DFT results

At the r2SCAN meta-GGA level, TlScF4 [C2/c] shows a nearest neighbours (Sc–F) of 1.98 Å and a nearest neighbours (Tl–F) of 2.57 Å. At the r²SCAN+rVV10 level, LiCeBiS4 [Imma] shows a nearest neighbours (Li–S) of 2.56 Å, a nearest neighbours (Ce–S) of 2.70 Å and a nearest neighbours (Bi–S) of 2.80 Å. At the r²SCAN+rVV10 level, BaAs [P-6m2] shows a nearest neighbours (As–As) of 2.61 Å and a nearest neighbours (Ba–As) of 3.25 Å. At the r²SCAN+rVV10 level, CsTlGeTe5 [I4/mcm] shows a nearest neighbours (Ge–Te) of 2.61 Å, a nearest neighbours (Te–Te) of 3.06 Å, a nearest neighbours (Tl–Te) of 3.52 Å and a nearest neighbours (Cs–Tl) of 3.84 Å. According to r²SCAN+rVV10, B1 PuSb has a nearest neighbours (Pu–Sb) of 3.16 Å. At the r²SCAN+rVV10 level, Sr3GeH2 [Cmcm] shows a nearest neighbours (Sr–H) of 2.39 Å and a nearest neighbours (Sr–Ge) of 3.37 Å. At the r²SCAN+U level, Tl2AgFeF6 [R-3] shows a nearest neighbours (Fe–F) of 1.94 Å, a nearest neighbours (Ag–F) of 2.42 Å and a nearest neighbours (Tl–F) of 2.85 Å. According to r2SCAN meta-GGA, Pd2Au [Immm] has a nearest neighbours (Pd–Pd) of 2.80 Å and a nearest neighbours (Pd–Au) of 2.81 Å. According to r2SCAN meta-GGA, Zr2TaZn6 [P6/mmm] has a nearest neighbours (Zn–Zn) of 2.43 Å, a nearest neighbours (Ta–Zn) of 2.88 Å and a nearest neighbours (Zr–Zn) of 2.92 Å. According to r2SCAN meta-GGA, BaAuIn [P-62m] has a nearest neighbours (Au–In) of 2.93 Å and a nearest neighbours (Ba–Au) of 3.34 Å. According to r2SCAN meta-GGA, Ca3ScGa4 [P4/mmm] has a nearest neighbours (Sc–Ga) of 2.91 Å and a nearest neighbours (Ca–Ga) of 3.13 Å. At the r2SCAN meta-GGA level, MnPd8In2 [C2/m] shows a nearest neighbours (Mn–Pd) of 2.68 Å, a nearest neighbours (Pd–In) of 2.68 Å and a nearest neighbours (Pd–Pd) of 2.72 Å. At the r²SCAN+rVV10 level, CsAgSnBr4 [P21/m] shows a nearest neighbours (Ag–Br) of 2.53 Å, a nearest neighbours (Sn–Br) of 2.68 Å and a nearest neighbours (Cs–Br) of 3.55 Å. At the r2SCAN meta-GGA level, NiCuZn6 [I4/mmm] shows a nearest neighbours (Cu–Zn) of 2.50 Å, a nearest neighbours (Ni–Zn) of 2.50 Å and a nearest neighbours (Zn–Zn) of 2.60 Å. At the r2SCAN meta-GGA level, Ca2AlTiO6 [P21/c] shows a nearest neighbours (Al–O) of 1.88 Å, a nearest neighbours (Ti–O) of 1.94 Å and a nearest neighbours (Ca–O) of 2.41 Å. At the r2SCAN meta-GGA level, KAm2NbO6 [C2/m] shows a nearest neighbours (Nb–O) of 1.83 Å, a nearest neighbours (Am–O) of 2.31 Å and a nearest neighbours (K–O) of 2.59 Å.